transition-state theory on ωB97M-V//PBE0-D3(BJ) predicts that the gas-phase reaction SiMe3(NMe2) + H2O → SiMe2(NMe2)(OH) + CH4 (remark: not checked against measurements; the barrier from the reactants' complex may be much higher) has a log10 of the effective first-order rate constant in s⁻¹ for 100 Pa of coreactant at 200 °C of -18.9, a log10 of the effective first-order rate constant in s⁻¹ for 100 Pa of coreactant at 300 °C of -15.3 and a log10 of the effective first-order rate constant in s⁻¹ for 100 Pa of coreactant at 400 °C of -12.7. transition-state theory on ωB97M-V//PBE0-D3(BJ) predicts that the gas-phase reaction TaCl5 + NH3 → TaCl4(NH2) + HCl (remark: not checked against measurements; the barrier from the reactants' complex may be much higher) has a log10 of the effective first-order rate constant in s⁻¹ for 100 Pa of coreactant at 200 °C of -0.2, a log10 of the effective first-order rate constant in s⁻¹ for 100 Pa of coreactant at 300 °C of 0.3 and a log10 of the effective first-order rate constant in s⁻¹ for 100 Pa of coreactant at 400 °C of 0.7. transition-state theory on r2SCAN-D4//PBE0-D3(BJ) gives the gas-phase reaction V(OEt)4 + NH3 → V(NH2)(OEt)3 + EtOH (remark: not checked against measurements; the saddle lies below the separated products; the barrier from the reactants' complex may be much higher) a log10 of the effective first-order rate constant in s⁻¹ for 100 Pa of coreactant at 200 °C of -3.8, a log10 of the effective first-order rate constant in s⁻¹ for 100 Pa of coreactant at 300 °C of -2.9 and a log10 of the effective first-order rate constant in s⁻¹ for 100 Pa of coreactant at 400 °C of -2.2. transition-state theory on r2SCAN-D4//PBE0-D3(BJ) gives the gas-phase reaction ZnI2 + H2S → ZnI(SH) + HI (remark: not checked against measurements; the saddle lies below the separated products; the barrier from the reactants' complex may be much higher) a log10 of the effective first-order rate constant in s⁻¹ for 100 Pa of coreactant at 200 °C of -0.4, a log10 of the effective first-order rate constant in s⁻¹ for 100 Pa of coreactant at 300 °C of 0.4 and a log10 of the effective first-order rate constant in s⁻¹ for 100 Pa of coreactant at 400 °C of 0.9.